Q: What does transition-state theory on r2SCAN+rVV10 give for H2 adsorbed on amorphous HfO2 with 6.7 OH per nm², carrying the product of O-H* + MoCp2H2 → O-MoH(C5H5)2* + H2 (1.19 nm² cell, gas at 10 Pa) (remark: not checked against measurements; one patch of a glass that a learned potential made; the reference surface relaxed to a lower form)?
A: The log10 of the equilibrium site occupancy (fraction of sites) by the intact molecule at 250 °C, neglecting reactions is -7.9.